* Rb₂TiHF₇ (space group P2₁/m): r²SCAN hole mass (along b) 12 m_e
* Mn₂Ti₃O₈ (space group C2/m): r²SCAN+U hole mass (along b) 2.5 m_e, hole mass (along a) 4.6 m_e
* CsSmMnBr₆ (space group P312): r²SCAN+U+rVV10 hole mass (in the ab plane) 6.8 m_e, hole mass (along c) 10 m_e
* Li₅Mn₃O₈ (space group P1): r²SCAN+U hole mass (at 17° from c) 1.2 m_e, hole mass (at 20° from [110]) 3.6 m_e, hole mass (along [1−10]) 40 m_e
* Sr₂SBr₂ (space group P3̄m1): r²SCAN+rVV10 hole mass (in the ab plane) 2.0 m_e, hole mass (along c) 0.84 m_e
* BaZnOS (space group P3m1): r²SCAN hole mass (in the ab plane) 1.2 m_e, hole mass (along c) 0.93 m_e
* Rb₃Bi₂PaO₉ (space group P3̄m1): r²SCAN hole mass (in the ab plane) 2.7 m_e, hole mass (along c) 6.7 m_e
* LaCoH6 (space group R-3m): r²SCAN hole mass (in the ab plane) 9.3 m_e, hole mass (along c) 10 m_e
* Sr2SeS (space group P4/mmm): r²SCAN+rVV10 hole mass (in the ab plane) 0.81 m_e, hole mass (along c) 0.95 m_e
* Li₄IrO₅ (space group I4/m): r²SCAN hole mass (in the ab plane) 4.9 m_e
* Sr₂Bi₂O₅ (space group Ima2): r²SCAN hole mass (along b) 0.39 m_e, hole mass (along c) 0.54 m_e, hole mass (along a) 0.87 m_e
* Pb₃Te₂At₂ (space group C2/m): r²SCAN+rVV10 hole mass (along b) 0.11 m_e, hole mass (at 15° from a) 0.26 m_e, hole mass (at 15° from the normal to the ab plane) 5.5 m_e
* barylite (BaBe₂Si₂O₇) (space group Pnma): r²SCAN hole mass (along a) 5.9 m_e, hole mass (along b) 7.0 m_e, hole mass (along c) 16 m_e
* K₂LiGaSb₂ (space group Ibam): r²SCAN+rVV10 hole mass (along a) 0.38 m_e, hole mass (along c) 0.58 m_e
* K₃Sc₂TiTe₆ (space group C2/m): r²SCAN+rVV10 hole mass (along b) 4.0 m_e, hole mass (at 3° from a) 5.4 m_e, hole mass (at 3° from the normal to the ab plane) 24 m_e
* Na6Mn2V4O15 (space group P2/c): r²SCAN+U hole mass (along b) 2.0 m_e, hole mass (along c) 43 m_e
* La2GeO4Se (space group Pbcm): r²SCAN hole mass (along b) 0.37 m_e, hole mass (along a) 7.2 m_e
* Na₂Be₂Si₃O₉ (space group Pnma): r²SCAN hole mass (along b) 3.5 m_e, hole mass (along a) 3.7 m_e, hole mass (along c) 11 m_e
* K₃PO₄ (space group Pnma): r²SCAN hole mass (along b) 6.5 m_e, hole mass (along a) 22 m_e, hole mass (along c) 28 m_e
* Sn₃O₂F₂ (space group Pnma): r²SCAN+rVV10 hole mass (along a) 0.99 m_e, hole mass (along c) 2.0 m_e, hole mass (along b) 15 m_e
* orthorhombic CsAlH₄: r²SCAN hole mass (along b) 3.5 m_e, hole mass (along c) 6.5 m_e, hole mass (along a) 8.1 m_e
* CsLaSiSe₄ (space group P2₁): r²SCAN+rVV10 hole mass (along b) 0.30 m_e, hole mass (at 2° from a) 5.9 m_e, hole mass (at 2° from the normal to the ab plane) 22 m_e
* C₄H₉O₃ReS (space group P2₁2₁2₁): r²SCAN+rVV10 hole mass (along b) 2.6 m_e, hole mass (along a) 10 m_e, hole mass (along c) 35 m_e
* Ag3(NO3)2(SCN) (space group P-1): r²SCAN hole mass (at 4° from [1−10]) 1.0 m_e, hole mass (at 10° from [10−1]) 2.9 m_e, hole mass (at 4° from [111]) 7.4 m_e
* C13H12ClNO (space group P21): r²SCAN+rVV10 hole mass (at 5° from a) 6.7 m_e, hole mass (along b) 17 m_e, hole mass (at 5° from the normal to the ab plane) 23 m_e
* CsPaWO₆ (space group Imma): r²SCAN hole mass (along b) 2.4 m_e, hole mass (along a) 5.2 m_e, hole mass (along c) 6.5 m_e
* ordered Cd₀.₅Zn₀.₅O (space group Pc): r²SCAN hole mass (along c) 0.84 m_e, hole mass (along b) 1.3 m_e
* CsTlB2Cl8 (space group R-3): r²SCAN+rVV10 hole mass (in the ab plane) 3.6 m_e, hole mass (along c) 21 m_e
* CoCl₂·H₂O (space group Pna2₁): r²SCAN+U+rVV10 hole mass (along c) 0.51 m_e, hole mass (along a) 36 m_e
* CsKCd2F6 (space group P4/mmm): r²SCAN hole mass (in the ab plane) 1.2 m_e, hole mass (along c) 0.89 m_e
* RbAuP (space group Cmce): r²SCAN+rVV10 hole mass (along c) 0.49 m_e, hole mass (along a) 0.50 m_e, hole mass (along b) 40 m_e
* BaAg₂SnSe₂S₂ (space group C2): r²SCAN+rVV10 hole mass (at 16° from the normal to the ab plane) 0.32 m_e, hole mass (at 16° from a) 0.41 m_e, hole mass (along b) 0.79 m_e